Simulation summary

According to HSE06 hybrid DFT, Ge23O44(CO4) (C2) (window: 1000 1400) has a frequency of the most intense IR-active phonon from 1000 to 1400 cm⁻¹ with the HSE06 hybrid functional of 1094 cm^-1, an intensity of the strongest IR band between 1000 and 1400 cm⁻¹ (HSE06) of 869 km/mol per formula unit, a HSE06 integrated infrared intensity per unit volume over the 1000–1400 cm⁻¹ region of 2.08 km/mol per Å³, a fraction of the full spectrum's total infrared intensity carried by the strongest line from 1000 to 1400 cm⁻¹, calculated with HSE06 of 2 % and a highest Γ-point phonon frequency without LO–TO splitting (HSE06) of 1094 cm^-1.